DFT results

Q: What does MS2 give for AlAu (P-3m1) (superlattice, 4/4 stacking) (remark: doubtful)?
A: The density of states within about 0.4 eV of the Fermi level is 0.317 states/eV per atom.

Task: estimate the SOGGA result for Mo3ZrSe8 (P-3m1) (at the lattice parameters of Hf3ZrSe8).
Answer: density of states within about 0.4 eV of the Fermi level 0.825 states/eV per atom and largest spin moment on one atom 0.000 μB

Q: What does HISS give for ordered Cu5Sn0.5Ge0.5 (C2/m) (1.5 GPa)?
A: The density of states within about 0.4 eV of the Fermi level is 0.203 states/eV per atom.

Q: What does DFT (PBEsol) give for Ta3Nb2Mo (Cmmm)?
A: The density of states within about 0.4 eV of the Fermi level is 1.151 states/eV per atom, the shear modulus (Hill average) is 55.40 GPa, the Young's modulus (Hill average) is 152.7 GPa, the highest zone-centre vibration of the computed cell is 218.2 cm⁻¹, the energy of mixing from Nb5Mo and Ta5Mo in the Cmmm structure is -17.26 meV/atom and the Poisson's ratio (Hill average) is 0.378.

Q: What does DFT (PBEsol) give for NiCu3 (C2/m)?
A: The density of states within about 0.4 eV of the Fermi level is 0.591 states/eV per atom and the largest spin moment on one atom is 0.000 μB.

Task: estimate the r2SCAN meta-GGA result for BaRu2P2 (Fmmm).
Answer: density of states within about 0.4 eV of the Fermi level 0.324 states/eV per atom

Task: estimate the DFT (PBEsol) result for CaNi4O8 (R-3m) (-1% strain applied along the [0001] axis).
Answer: density of states within about 0.4 eV of the Fermi level 0.616 states/eV per atom, spin polarisation near the Fermi level 32.92 %, largest spin moment on one atom 1.224 μB, energy relative to the unstrained cell 0.395 meV/atom and uniaxial stress, positive in tension -1.073 GPa

Q: What does rVV10 give for Re4S5Se3 (Cm) (remark: doubtful: the cells may differ in a second way, such as a distortion that only some of them made, so their differences needn't come from the stated change)?
A: The density of states within about 0.4 eV of the Fermi level is 0.330 states/eV per atom.

Q: What does DFT (PBEsol) give for Hf8TeSeS2 (Imm2)?
A: The density of states within about 0.4 eV of the Fermi level is 0.444 states/eV per atom, the shear modulus (Hill average) is 75.82 GPa, the Young's modulus (Hill average) is 190.2 GPa, the highest zone-centre vibration of the computed cell is 321.6 cm⁻¹, the energy of mixing from Hf4SeS and Hf4TeS in the P-6m2 structure is 13.16 meV/atom and the Poisson's ratio (Hill average) is 0.254.

Task: estimate the MVS result for MnGe4 (Im-3m).
Answer: density of states within about 0.4 eV of the Fermi level 0.422 states/eV per atom, spin polarisation near the Fermi level 22.65 % and largest spin moment on one atom 3.299 μB

Q: What does r²SCAN+rVV10 give for BaSr2FeO5 (Immm)?
A: The density of states within about 0.4 eV of the Fermi level is 0.308 states/eV per atom, the spin polarisation near the Fermi level is -29.13 % and the largest spin moment on one atom is 2.553 μB.

Task: estimate the r2SCAN meta-GGA result for MnAl2 (P4/mmm).
Answer: density of states within about 0.4 eV of the Fermi level 0.481 states/eV per atom, spin polarisation near the Fermi level -32.91 % and largest spin moment on one atom 2.275 μB

Q: What does rVV10 give for ordered TiS1.25Se0.75 (Pm)?
A: The density of states within about 0.4 eV of the Fermi level is 0.316 states/eV per atom.

Task: estimate the DFT (PBEsol) result for Zn3Al (Pm-3m).
Answer: density of states within about 0.4 eV of the Fermi level 0.283 states/eV per atom and highest zone-centre vibration of the computed cell 263.0 cm⁻¹

Q: What does r2SCAN meta-GGA give for HfZr3Mo6Cr2 (R3m)?
A: The density of states within about 0.4 eV of the Fermi level is 0.625 states/eV per atom, the highest zone-centre vibration of the computed cell is 328.9 cm⁻¹ and the energy of mixing from Hf2Mo3Cr and Zr2Mo3Cr in the R-3m structure is -0.027 meV/atom.

Q: What does DFT (PBEsol) give for Hf3Nb5Ru4 (I4/mmm) (+2% strain applied along the [001] axis)?
A: The density of states within about 0.4 eV of the Fermi level is 0.814 states/eV per atom and the uniaxial stress, positive in tension is 2.486 GPa.

Q: What does BEEF-vdW give for LuWO4 (P2/c) (20 GPa)?
A: The density of states within about 0.4 eV of the Fermi level is 0.498 states/eV per atom.

Task: estimate the r2SCAN meta-GGA result for Co4Ni2Al5In (I4/mmm).
Answer: density of states within about 0.4 eV of the Fermi level 0.522 states/eV per atom, highest zone-centre vibration of the computed cell 373.4 cm⁻¹ and energy of mixing from Co2NiAl3 and Co2NiIn3 in the P4/mmm structure 58.34 meV/atom

Q: What does DFT-LDA give for Ru5CoAl6 (P4/mmm)?
A: The density of states within about 0.4 eV of the Fermi level is 0.742 states/eV per atom.

Task: estimate the r2SCAN meta-GGA result for Ba2AlTe4 (P21/m).
Answer: density of states within about 0.4 eV of the Fermi level 0.083 states/eV per atom

Q: What does r2SCAN meta-GGA give for Sc4Mo4Sn3Ge (I4mm)?
A: The density of states within about 0.4 eV of the Fermi level is 0.715 states/eV per atom.

Q: What does optB88-vdW give for Sc3S4 (C2/m)?
A: The density of states within about 0.4 eV of the Fermi level is 0.323 states/eV per atom.

Q: What does HSE06 hybrid DFT give for Ba2Cl5 (Ibam)?
A: The density of states within about 0.4 eV of the Fermi level is 0.183 states/eV per atom.

Task: estimate the r2SCAN meta-GGA result for Hf6MoW2Pd3 (Cmmm).
Answer: density of states within about 0.4 eV of the Fermi level 0.655 states/eV per atom, highest zone-centre vibration of the computed cell 197.0 cm⁻¹ and energy of mixing from Hf2MoPd and Hf2WPd in the P4/mmm structure 0.458 meV/atom

Task: estimate the r²SCAN+rVV10 result for Zr2TaN3 (C2/m).
Answer: density of states within about 0.4 eV of the Fermi level 0.356 states/eV per atom

Task: estimate the LAK result for ordered NbMo2.5W0.5 (I4/mmm).
Answer: density of states within about 0.4 eV of the Fermi level 0.467 states/eV per atom

Q: What does SG4 give for AgNbWAl9 (Fmm2)?
A: The density of states within about 0.4 eV of the Fermi level is 0.352 states/eV per atom.

Task: estimate the DFT (PBEsol) result for aluminium diboride (P6/mmm).
Answer: density of states within about 0.4 eV of the Fermi level 0.128 states/eV per atom, shear modulus (Hill average) 134.7 GPa, Young's modulus (Hill average) 327.8 GPa, elastic constant C11 569.1 GPa, elastic constant C12 91.25 GPa and elastic constant C13 15.49 GPa
Experiment gives it a Young's modulus of 500 GPa (platelet).

Q: What does rVV10 give for Ba2Mg2CuAg (Imma)?
A: The density of states within about 0.4 eV of the Fermi level is 0.749 states/eV per atom.

Q: What does r²SCAN+SOC give for W2Nb2Si7Ge (I4mm)?
A: The density of states within about 0.4 eV of the Fermi level is 0.228 states/eV per atom.

Q: What does MS-B86bl give for Ti2WC2Si (P-6m2)?
A: The density of states within about 0.4 eV of the Fermi level is 0.395 states/eV per atom.

Task: estimate the r2SCAN meta-GGA result for La8AgAuAl2 (I4/mmm) ([100], [001] shear strain component = +4.5%).
Answer: density of states within about 0.4 eV of the Fermi level 0.966 states/eV per atom, energy relative to the unstrained cell 5.055 meV/atom and shear stress 1.179 GPa